Calculated properties

The (01-15) face of η-Hf3N2 [R-3m, no. 166] was studied in r2SCAN meta-GGA, where its surface energy equals 1.8 J/m². The (111) face of C4H4N2 [Pnnm, no. 58] was studied in r²SCAN+rVV10, where its surface energy equals 0.1 J/m². Within r2SCAN meta-GGA, the (100) face of MoO12W4 [I4/mmm, no. 139] is found to have a surface energy of 0.9 J/m². Within r2SCAN meta-GGA, the (110) face of ordered Sn0.75Ge0.25 [P-4m2, no. 115] is found to have a surface energy of 0.7 J/m². The (331) face of half-Heusler LiPZn was studied in r2SCAN meta-GGA (remark: perhaps lowered by a distortion), where its surface energy equals 0.4 J/m². The (11-2) face of In3Na3O8Pd [C2/m, no. 12] was studied in r2SCAN meta-GGA, where its surface energy equals 0.9 J/m². The (111) face of MgO6Sr2Te [C2/m, no. 12] was studied in r2SCAN meta-GGA, where its surface energy equals 1.4 J/m². The (100) face of BaIn6 [P4/nbm, no. 125] was studied in r2SCAN meta-GGA, where its surface energy equals 0.5 J/m². The (107) face of Co2La2O3Te2 [I4/mmm, no. 139] was studied in r2SCAN meta-GGA, where its surface energy equals 0.6 J/m². Within r2SCAN meta-GGA, the (211) face of CaRh [Pm-3m, no. 221] (remark: perhaps lowered by a distortion) is found to have a surface energy of 1.0 J/m². The (20-21) face of BMn6Si2 [P-62m, no. 189] was studied in r2SCAN meta-GGA, where its surface energy equals 1.9 J/m². The (301) face of Au4F5Na [I4/m, no. 87] was studied in r²SCAN+rVV10 (remark: perhaps lowered by a distortion), where its surface energy equals 0.4 J/m². The (110) face of Se4Zr3 [Cmmm, no. 65] was studied in r2SCAN meta-GGA (remark: perhaps lowered by a distortion), where its surface energy equals 0.6 J/m². The (01-18) face of B2Dy3Ir7 [R-3m, no. 166] was studied in r2SCAN meta-GGA, where its surface energy equals 2.1 J/m². Within r2SCAN meta-GGA, the (112) face of AgAl3Sc4 [Pmmm, no. 47] is found to have a surface energy of 1.3 J/m². The (102) face of BaFPZn [P4/nmm, no. 129] was studied in r2SCAN meta-GGA, where its surface energy equals 0.5 J/m². Within r2SCAN meta-GGA, the (101) face of Fe8Pt [I4/mmm, no. 139] is found to have a surface energy of 2.3 J/m². Within r2SCAN meta-GGA, the (100) face of CuFe3Pd4 [P4/mmm, no. 123] is found to have a surface energy of 1.9 J/m². Within r2SCAN meta-GGA, the (001) face of B2Ba2O6Sr [C2/m, no. 12] is found to have a surface energy of 0.5 J/m². The (01-18) face of CdInSbTe [R3m, no. 160] was studied in r²SCAN+rVV10, where its surface energy equals 0.5 J/m². The (10-1) surface of V7W2Mo2 [C2/m] was studied in r2SCAN meta-GGA, where its surface energy equals 3.0 J/m². The (11-1) surface of CuAlTeSe [Cc] was studied in r²SCAN+rVV10, where its surface energy equals 0.6 J/m². The (133) face of Mo5Nb [Cmmm, no. 65] was studied in r2SCAN meta-GGA, where its surface energy equals 3.1 J/m². Within r2SCAN meta-GGA, the (110) surface of BiNb2O6F [Imma] (remark: perhaps lowered by a distortion) is found to have a surface energy of 0.6 J/m².